Simulation summary

Mg2Ni5In3 (space group R-3m)
functional: r²SCAN
net spin moment: 0.00 μB per atom

La$_2$ICl$_2$ (space group C2/m, #12)
functional: HSE06
calculated bandgap: 0.77 eV

Ra2ScNbO6 (space group P4mm)
functional: r²SCAN
atomic volume: 14.6 Å^3/atom

Ru$_2$TlGe$_2$ (space group I4/mmm, #139)
functional: r²SCAN
formation enthalpy: 0.05 eV atom⁻¹

PaZrAs$_2$ (space group R-3m, #166), no spin
functional: r²SCAN
calculated bandgap: 0.00 eV

PtPd2Nd (space group #123)
functional: r²SCAN
remark: 4f moments left out
net spin moment: 0.00 μB per atom

LiCaAlAs2 (space group P3m1)
functional: r²SCAN
formation enthalpy: -1.00 eV atom⁻¹

Rb$_2$TcI$_6$ (space group Fm-3m, #225)
functional: HSE06
calculated direct gap E$_g$^dir: 1.68 eV

Ba$_2$Ca(PO$_4$)$_2$ (space group C2/m, #12)
functional: r²SCAN
net spin moment: 0.00 μB per atom

LaThAl2 (space group Amm2), no spin
functional: r²SCAN
density ρ: 6.26 g/cm³
E$_{coh}$ per atom: 4.61 eV atom⁻¹
density of states at the Fermi energy: 1.101 per eV per atom

CsAsTeO$_6$ (space group P4$_1$22, #91)
functional: r²SCAN
net spin moment: 0.00 μB per atom

NaPt$_4$As$_2$ (space group Cmmm, #65)
functional: r²SCAN
atomic volume: 19.0 Å^3/atom

YCuO3 (space group R-3c)
functional: r²SCAN
calculated direct gap E$_g$^dir: 0.90 eV

Li$_{12}$BaSr$_4$ (space group P-6m2, #187)
functional: r²SCAN
formation enthalpy: 0.02 eV atom⁻¹

Mn3Ga2O8 (space group Cm)
functional: a learned potential, which relaxed it where DFT didn't
relaxed volume (MLIP only): 10.28 Å^3/atom
MLIP formation energy of the MLIP-relaxed structure: -2.029 eV atom⁻¹
energy above hull after MLIP-only relaxation: 54 meV/atom

TlTbF$_6$ (space group Amm2, #38)
functional: optB86b-vdW
remark: 4f moments left out
net spin moment: 0.00 μB per atom